Q: What does HSE06 give for Sr2YScNi4Zn2 (space group C222)?
A: The θD from elastic constants is 247.7 K.

Q: What does r2SCAN+D3(BJ) give for BaNaAuF6 (space group C2)?
A: The E_form is -2.51 eV per atom.

Task: estimate the TPSS result for ordered Sn₀.₂₅Si₀.₂₅Ge₀.₅ (space group No. 25) (-2.4% uniaxial strain parallel to [100]).
Answer: E_strain 4.154 meV/atom and uniaxial stress (tension positive) -2.394 GPa

Task: estimate the MACE-MPA-0 (machine-learned potential) result for AsInO3 (space group Pna21).
Answer: E_form -1.46 eV per atom

Task: estimate the PBEsol result for Ba₄Mg₂AgAuSn₄ (space group No. 44) (remark: doubtful: it relaxed to a cell whose proportions differ from the given one's by over 8%).
Answer: atomic volume 31.8 Å^3/atom

Q: What does r²SCAN give for AgCuHgGeS₄ (space group No. 82)?
A: The crystal density is 5.551 g/cm^3, the average nearest-neighbor distance is 2.332 angstrom, the cell length a is 5.633 angstrom, the cell length c is 10.80 angstrom and the average nearest-neighbor distance at the 4-coordinate Ge site is 2.249 angstrom.

Task: estimate the r²SCAN result for MoSi2-type HfPd₂.
Answer: basal-plane ρλ 10.41 10⁻¹⁶ Ω m² and out-of-plane (c-axis) ρλ product 15.61 10⁻¹⁶ Ω m²

Q: What does HSE06 give for SnPt3Ge2 (space group P6/mmm) (on the lattice of SnCo3Ge2)?
A: The lowest zone-centre optic mode frequency (negative when imaginary) is -97.26 cm⁻¹.

Task: estimate the CHGNet 0.3.0 (machine-learned potential) result for Ca₂Co₄B₄ON (space group No. 65) (+1.2% uniaxial strain parallel to [100]).
Answer: atomic volume 10.7 Å^3/atom

Task: estimate the r²SCAN result for YPd₃Ga₄ (space group No. 123).
Answer: atomic volume 18.1 Å^3/atom

Task: estimate the HSE06 result for Ni₂PdS₄ (space group No. 65).
Answer: calculated E_gap 0.00 eV

Task: estimate the r²SCAN result for MnPt8 (space group I4/mmm) (+2.25% shear strain between [100] and [001]).
Answer: calculated E_gap 0.00 eV